DFT results

Compound  Space group  Theory  Computed bandgap energy [eV]
cubic TaIr2 intermetallic  Fd-3m  DFT-HSE06  0.0